crystal, space group, system, method, remark, result
GeSi2N4, "Cc, no. 9", "+1% uniaxial strain along [010], other dimensions held", GGA-PBE, -, ΔE vs. the undeformed cell 1.325 meV per atom; stress along the uniaxial loading direction (positive for tension) 4.327 GPa
Cs4RhCuC4, "P-3m1, no. 164", "+4.5% biaxial strain in the (11-20) plane, other dimensions held", PET-OMat-S (machine-learned potential), -, ΔE vs. the undeformed cell 37.27 meV per atom; half-trace of the in-plane stress tensor (compression negative) 4.013 GPa
In2PAs, "Pmn21, no. 31", -0.5% uniaxial strain along [100], SevenNet-0+D3(BJ) (machine-learned potential), -, ΔE vs. the undeformed cell 0.135 meV per atom; stress along the uniaxial loading direction (positive for tension) -0.317 GPa
beta-plumbous fluoride, -, "+3% biaxial strain in the (111) plane, other dimensions held", DFT-LDA, -, ΔE vs. the undeformed cell 16.02 meV per atom; half-trace of the in-plane stress tensor (compression negative) 4.925 GPa
hexagonal caesium magnesium chloride, "P63/mmc, no. 194", -3% biaxial strain in the (0001) plane, GGA-PBE, -, ΔE vs. the undeformed cell 7.313 meV per atom; half-trace of the in-plane stress tensor (compression negative) -1.151 GPa
In3GaTe3Se, "Immm, no. 71", +1.6% uniaxial strain along [100], GGA-PBEsol, doubtful, ΔE vs. the undeformed cell 2.005 meV per atom
InGa2AlSb4, R3m, -3% uniaxial strain along [11-20], DFT-LDA, -, ΔE vs. the undeformed cell 6.778 meV per atom; stress along the uniaxial loading direction (positive for tension) -2.525 GPa
SrF2, Pnma, +1.2% shear strain between [001] and [010], GGA-PBE, -, ΔE vs. the undeformed cell 0.041 meV per atom; shear stress component 0.071 GPa
CrNi3Tl2Se4, P-4m2, +1% uniaxial strain along [001], SevenNet-0 (machine-learned potential), doubtful: it relaxed to a cell whose proportions differ from the given one's by over 8%, ΔE vs. the undeformed cell 0.138 meV per atom; stress along the uniaxial loading direction (positive for tension) 0.217 GPa
Sb4S3Te3, C2/m, "+1.5% biaxial strain in the (100) plane, other dimensions held", MACE-MPA-0+D3(BJ) (machine-learned potential), -, ΔE vs. the undeformed cell 3.008 meV per atom; half-trace of the in-plane stress tensor (compression negative) 1.084 GPa
wurtzite cadmium monosulfide, "P63mc, no. 186", +2% biaxial strain in the (0001) plane, CHGNet 0.3.0+D3(BJ) (machine-learned potential), -, ΔE vs. the undeformed cell 4.935 meV per atom; half-trace of the in-plane stress tensor (compression negative) 1.211 GPa
geikielite (MgTiO3), R-3, -1% biaxial strain in the (0001) plane, rigid-ion Morse (force field), -, ΔE vs. the undeformed cell 2.668 meV per atom; half-trace of the in-plane stress tensor (compression negative) -4.113 GPa
lead(II) zirconate (PbZrO3), "Amm2, no. 38", -0.5% biaxial strain in the (010) plane, DFT-LDA, -, ΔE vs. the undeformed cell 0.509 meV per atom; half-trace of the in-plane stress tensor (compression negative) -1.163 GPa
Mg2ZnO3, P-6m2, "+2.4% uniaxial strain along [1-100], other dimensions held", MACE-MPA-0 (machine-learned potential), -, ΔE vs. the undeformed cell 3.506 meV per atom; stress along the uniaxial loading direction (positive for tension) 3.954 GPa
rhombohedral barium metatitanate, -, +1.5% shear strain between [0001] and [11-20], SevenNet-l3i5+D3(BJ) (machine-learned potential), -, ΔE vs. the undeformed cell 0.324 meV per atom; shear stress component 0.527 GPa
HfWSbP, "Imm2, no. 44", -1.2% biaxial strain in the (001) plane, PET-MAD-S 1.6 (machine-learned potential), -, ΔE vs. the undeformed cell 4.766 meV per atom; half-trace of the in-plane stress tensor (compression negative) -3.380 GPa
W3MoGe3Si5, "P4mm, no. 99", +2.4% biaxial strain in the (001) plane, PET-OMAD-S (machine-learned potential), -, ΔE vs. the undeformed cell 20.94 meV per atom; half-trace of the in-plane stress tensor (compression negative) 9.658 GPa
tetragonal BiOCl, P4/nmm, "+2% uniaxial strain along [001], other dimensions held", MACE-MPA-0+D3(BJ) (machine-learned potential), -, ΔE vs. the undeformed cell 1.308 meV per atom; stress along the uniaxial loading direction (positive for tension) 1.051 GPa
rubidium auride (RbAu), "Pm-3m, no. 221", -4.5% biaxial strain in the (001) plane, GGA-PBEsol, -, ΔE vs. the undeformed cell 9.602 meV per atom; half-trace of the in-plane stress tensor (compression negative) -1.033 GPa
Pb2ZrSnO6, "Amm2, no. 38", +1% biaxial strain in the (001) plane, GGA-PBEsol, -, ΔE vs. the undeformed cell 1.907 meV per atom; half-trace of the in-plane stress tensor (compression negative) 2.423 GPa
AlN, Fm-3m, "+1.6% biaxial strain in the (111) plane, other dimensions held", MEAM (force field), -, ΔE vs. the undeformed cell 9.432 meV per atom; half-trace of the in-plane stress tensor (compression negative) 10.53 GPa
GaAlO3, "R32, no. 155", -3.6% biaxial strain in the (11-20) plane, MACE-MPA-0 (machine-learned potential), -, ΔE vs. the undeformed cell 33.36 meV per atom; half-trace of the in-plane stress tensor (compression negative) -16.76 GPa
ditantalum pentoxide (Ta2O5), "Cmmm, no. 65", +1.6% biaxial strain in the (001) plane, DFT-LDA, doubtful, ΔE vs. the undeformed cell 12.38 meV per atom
SnSiGe2, "P31m, no. 157", "+3% biaxial strain in the (0001) plane, other dimensions held", GFN1-xTB (tight binding), -, ΔE vs. the undeformed cell 18.71 meV per atom; half-trace of the in-plane stress tensor (compression negative) 3.641 GPa